Simulation summary

TaMnPt6 (P4/mmm) | BEEF-vdW | density of states within about 0.4 eV of the Fermi energy: 0.503 states/eV per atom | DOS spin polarization near EF: 17.36 % | maximum local spin moment: 4.030 Bohr magnetons
ScAuZnAl (F-43m), (110) surface, 11.4 Å film | r2SCAN+D3(BJ)-ATM+SOC | theoretical band-gap energy: 0.0 eV